LAK predicts that CdPdNiIn [F-43m] has a density of states within about 0.2 eV of the Fermi level of 0.486 states/eV per atom and a mean Fermi velocity of 7.635 10⁵ m/s. Tersoff (force field) gives GeSi3 [Cmcm] (under biaxial strain of -1.5% in the (001) plane) an energy relative to the unstrained cell of 5.780 meV/atom and a mean in-plane stress, positive in tension of -3.051 GPa. PBEsol predicts that TiNbAlN [P-6m2] has a lowest optical phonon at the zone centre (negative if imaginary) of 89.82 cm⁻¹, a resistivity from phonons at 300 K (in the basal plane) of 17.81 μΩ cm, a resistivity from phonons at 300 K (along c) of 60.54 μΩ cm, an electron-phonon coupling constant λ of 0.359 and an electrons' mean free path at 300 K of 6.090 nm. r2SCAN predicts that CsRhTe2 [R-3m] has a hole mass (harmonic mean over directions) of 0.741 m_e. r2SCAN predicts that ZrSe2 [P21/m] has a density of 5.834 g/cm³, a mean distance to the nearest neighbour of 2.707 Å, a lattice constant a of 5.412 Å, a lattice constant b of 3.972 Å, a lattice constant c of 6.935 Å and a β of the conventional cell of 107.9 °. When ZrSe2 (hexagonal, P-3m1) is measured, the density is 5.48 g/cm³. r2SCAN+SOC predicts that Zr3CuAl3Sn2 [P-62m] (remark: doubtful: it includes the strain energy of another functional's geometry) has a formation energy of -0.5 eV per atom. BEEF-vdW gives TaPdTe3S [Cm] (same cell size and shape as PtPdTe3S) a calculated band gap of 0.0 eV. MACE-MPA-0 (machine-learned potential) gives MgHfPtZn [F-43m] (-1.5% biaxial strain in the (001) plane) a volume of 17 Å³ per atom. HSE06+BSE predicts that Li4OBr2 [I4/mmm] (+1.5% uniaxial strain along [110]) has a refractive index at 589 nm with excitons of 2.020. r2SCAN+D3(BJ) gives Zr3Sn [Pmmn] a density of states within about 0.2 eV of the Fermi level of 0.759 states/eV per atom. r2SCAN predicts that Ta2VCo2Ni [C2/m] has a lowest optical phonon at the zone centre (negative if imaginary) of 108.6 cm⁻¹. HSE06 gives La4N2S3 [C2/c] a formation energy of -2.1 eV per atom. HISS gives Mn2Sn [I4/mmm] a calculated band gap of 0.0 eV. r2SCAN+D4 predicts that BeAg2SiSe4 [I-4] (remark: doubtful) has a hole mass (harmonic mean over directions) of 0.475 m_e. PET-OMAD-S (machine-learned potential) predicts that Ba3MgSe4 [Pm-3m] (remark: doubtful: the cell and its end members may not have kept one structure) has an energy of mixing from MgSe and BaSe in the Fm-3m structure of 172.0 meV/atom. r2SCAN gives SnPSe [Immm] a formation energy of 0.0 eV per atom. BLYP gives InScMo2O8 [P-3m1] (remark: without LO-TO splitting) a highest zone-center phonon frequency of 929 cm⁻¹. GFN1-xTB (tight binding) predicts that In3Ga2Al2P7 [I-4m2] has a bulk modulus of 71 GPa. HSE06+D3(BJ) predicts that ReMoS3Te [P3m1] (at 1.5 GPa) has a density of states within about 0.2 eV of the Fermi level of 0.268 states/eV per atom. r2SCAN gives ScLu3Zr2 [P-62m] (remark: without LO-TO splitting) a highest zone-center phonon frequency of 179 cm⁻¹. MACE-MPA-0 (machine-learned potential) predicts that IrPt4 [I4/m] ([110] axis strained uniaxially by -2%) has a lowest optical phonon at the zone centre (negative if imaginary) of 89.53 cm⁻¹. PBEsol predicts that Ti3GaC [Pm-3m] (remark: without LO-TO splitting) has a highest zone-center phonon frequency of 722 cm⁻¹. PBEsol predicts that CaPbHf2O6 [Imm2] has a mean electron effective mass of 0.52 electron masses. PBEsol gives Ga4NPSbAs [I-4] (remark: doubtful) a hole mass (harmonic mean over directions) of 0.172 m_e.